Computed values

Crystal & Symmetry & Case & Method & Remark & Result \\
\hline
PdSi & F-43m & at 12 GPa & RPBE & without LO-TO splitting & highest optical phonon frequency at Γ 374 cm⁻¹ \\
RuCo$_{3}$PdSi$_{10}$ & Imm2, orthorhombic & - & MACE-MPA-0 (machine-learned potential) & - & bulk modulus K 167 GPa \\
ordered Ga$_{0.75}$Al$_{0.25}$P & Cm, monoclinic & +3% biaxial strain in the (001) plane & GW (G₀W₀@PBE) & - & calculated lowest direct bandgap 1.837 eV \\
Ga$_{3}$P$_{3}$H$_{2}$ & - & two-dimensional crystal & PBE & - & orientationally averaged effective hole mass (harmonic average) 0.229 mₑ \\